Computed values

| Crystal | Symmetry | Case | Method | Calculated band gap [eV] |
|---|---|---|---|---|
| hexagonal Ti₄C₂SSe(11-20) slab | P-6m2 | 8.0 Å thick layer | DFT-HSE06 | 0.00 |